Calculated properties

| formula | space group | functional | density of states within about 0.2 eV of the Fermi level [states/eV per atom] |
|---|---|---|---|
| Cu6InGe | P4/mmm | vdW-DF | 0.285 |